Simulation summary

compound	symmetry	functional	formation energy [eV atom⁻¹]	experiment
CaHfO3	R-3	PBE	-3.3	CaHfO3 (Pnma): formation enthalpy -433 kcal/mol (298 K)